Simulation summary

Calculations on a defect pair of a Si-on-Hf substitution and a Ti-on-Hf substitution in monoclinic hafnium(IV) oxide (charge +1, spin 1/2, about C1 symmetry, nucleus: O with 1 Si at 1.77 Å and 2 Hf at 2.35 to 2.50 Å, with the most spin) with PBEsol on HSE06 geometries (remark: a lower, rearranged state exists) yield an isotropic ¹⁷O hyperfine constant A_iso of -39.6 MHz, an anisotropic ¹⁷O hyperfine coupling constant b (A∥ = a + 2b) of -67.5 MHz, a ¹⁷O C_Q of 6.76 MHz and a N↑ − N↓ in the atom's Voronoi cell of 0.433 electrons.